Calculated properties

r2SCAN gives a Te-for-Bi substitution (TeBi) (8-fold site) in Ba<sub>2</sub>ZnBi<sub>2</sub> (Cmc2<sub>1</sub>) (sublattice concentration 1/12) (remark: doubtful) an energy of substitution of -1.31 eV.

HSE06 gives a Fe-for-Mo substitution (FeMo) in MoP (P3m1) (sublattice concentration 1/18) an energy of substitution of 1.55 eV.

HSE06 predicts that an In-for-Sn substitution (InSn) in YRh<sub>2</sub>Sn (P6<sub>3</sub>/mmc) (sublattice concentration 1/8) has an energy of substitution of 0.62 eV.

r2SCAN gives a Mn-for-Ga substitution (MnGa) (next to 4 N) in Ga<sub>3</sub>N<sub>2</sub>As (P6<sub>3</sub>mc) (sublattice concentration 1/24) an energy of substitution of -0.69 eV.

r2SCAN gives Al substituting for Ge in Mg2Cu3Ge (R-3m) (1 in 4) an energy of substitution of -0.51 eV.

MACE-MPA-0 (machine-learned potential) gives a Be-for-Si substitution (BeSi) in tetragonal FeSi<sub>2</sub> (sublattice concentration 1/16) an energy of substitution of 0.19 eV.

PET-OMat-S (machine-learned potential) gives Ag substituting for Ta in TaMoN (P4/nmm) (1 in 8) an energy of substitution of 4.18 eV.

HSE06 gives a S-for-P substitution (SP) in Rb<sub>4</sub>CdP<sub>2</sub> (R-3m) (sublattice concentration 1/8) (remark: doubtful) an energy of substitution of -0.80 eV.

LDA gives a Cl-for-F substitution (ClF) in Cs<sub>3</sub>SO<sub>4</sub>F (P-43m) (sublattice concentration 1/4) (remark: doubtful: it includes the strain energy of another functional's geometry) an energy of substitution of 2.06 eV.

HSE06 gives Ba substituting for Ce (21-fold site) in CeNiB4 (I4/mmm) (1 in 4) (remark: doubtful: it includes the strain energy of another functional's geometry) an energy of substitution of 3.58 eV.

r2SCAN predicts that a Cd-for-Sn substitution (CdSn) in MoSn<sub>2</sub> (I4/mcm) (sublattice concentration 1/16) has an energy of substitution of 0.85 eV.

TM gives a Hf-for-Ca substitution (HfCa) in Ca<sub>2</sub>Rh<sub>4</sub>NiB<sub>4</sub> (Fmmm) (sublattice concentration 1/8) (remark: doubtful: it includes the strain energy of another functional's geometry) an energy of substitution of 0.26 eV.

r2SCAN gives a Ni-for-Cu substitution (NiCu) in Rh<sub>4</sub>CuAl<sub>3</sub> (Pmmm) (sublattice concentration 1/4) an energy of substitution of 0.25 eV.

HSE06 gives an I-for-Se substitution (ISe) in AuGaSe<sub>2</sub> (P4<sub>2</sub>/m) (sublattice concentration 1/16) an energy of substitution of 1.79 eV.

MACE-MPA-0 (machine-learned potential) predicts that Mo substituting for Pt in orthorhombic PtSi (Pnma) (1 in 16) has an energy of substitution of 0.92 eV.

PET-OMAD-S (machine-learned potential) predicts that an As-for-Bi substitution (AsBi) in BiInS<sub>3</sub> (Pnma) (sublattice concentration 1/8) has an energy of substitution of 0.73 eV.

r2SCAN predicts that a Se substitutional on P in Ru$_2$CeP$_2$ (#139) (on 1 of 10 sublattice sites) has an energy of substitution of 1.40 eV.

r2SCAN+SOC gives Sn substituting for Mg in SrMgAu2Ga2 (P-3m1) (1 in 9) (remark: doubtful: it includes the strain energy of another functional's geometry) an energy of substitution of 1.39 eV.

PBEsol gives Ru substituting for Al in Nb2AlC MAX phase (P63/mmc) (1 in 8) (remark: doubtful) an energy of substitution of 1.63 eV.

HSE06 predicts that a W-for-Co substitution (W<sub>Co</sub>) in VCo<sub>3</sub> (Pm-3m) (sublattice concentration 1/24) has an energy of substitution of 0.83 eV.

PET-OMat-S (machine-learned potential) predicts that a Zn-for-In substitution (ZnIn) in AgIn<sub>2</sub>SbTe<sub>2</sub> (Cm) (sublattice concentration 1/12) has an energy of substitution of 0.01 eV.

rVV10 gives an As-for-Te substitution (AsTe) (site 2 of 3) in Zr<sub>2</sub>Ti<sub>2</sub>Se<sub>5</sub>Te<sub>3</sub> (P1) (sublattice concentration 1/9) an energy of substitution of 0.79 eV.

r2SCAN+rVV10 predicts that an Au-for-Ag substitution (AuAg) in TiAg<sub>2</sub>Al<sub>9</sub> (P4/mmm) (sublattice concentration 1/8) (remark: doubtful: it includes the strain energy of another functional's geometry) has an energy of substitution of -0.69 eV.

r2SCAN+rVV10 predicts that a Ni-for-Pt substitution (NiPt) in Ta<sub>4</sub>Pt (I4/m) (sublattice concentration 1/5) has an energy of substitution of 1.66 eV.

PBEsol predicts that an I-for-Br substitution (IBr) (site 1 of 2) in KSr<sub>2</sub>InBr<sub>6</sub> (R3) (sublattice concentration 1/18) has an energy of substitution of 0.53 eV.

MACE-MPA-0 (machine-learned potential) predicts that an Au-for-Cu substitution (AuCu) in Ti<sub>3</sub>Co<sub>2</sub>Cu<sub>3</sub> (P-62m) (sublattice concentration 1/9) has an energy of substitution of -0.63 eV.

r2SCAN+rVV10 predicts that Pb substituting for Ag (16-fold site) in Au7Ag6 (R-3m) (1 in 24) has an energy of substitution of -0.01 eV.

PBEsol gives Pd substituting for Pt in Nb2Mn3Pt (P63/mmc) (1 in 6) an energy of substitution of 0.95 eV.

MACE-MPA-0 (machine-learned potential) predicts that a Hg-for-Al substitution (HgAl) (site 1 of 2) in In<sub>5</sub>Al<sub>2</sub>Sb<sub>7</sub> (Cm) (sublattice concentration 1/6) has an energy of substitution of 0.33 eV.

r2SCAN+SOC gives a Cl-for-S substitution (ClS) in Cu<sub>2</sub>ZnAsS<sub>4</sub> (I-42m) (sublattice concentration 1/16) (remark: doubtful: it includes the strain energy of another functional's geometry) an energy of substitution of -1.10 eV.

PET-OMat-S (machine-learned potential) gives a Se-for-P substitution (SeP) in GaP (P4<sub>2</sub>/mnm) (sublattice concentration 1/16) an energy of substitution of 0.05 eV.

SOGGA gives a Ti-for-Ga substitution (TiGa) (site 1 of 2) in MnGa<sub>2</sub>S<sub>3</sub>Te (P1) (sublattice concentration 1/10) (remark: doubtful: it includes the strain energy of another functional's geometry) an energy of substitution of -0.44 eV.